DFT results

Fe2Ga2S5 [P-3m1] (element: Fe) was studied in PBEsol+U+V (U and V by linear response), where its maximum atomic moment m_max within PBEsol+U+V equals 3.50 μ_B.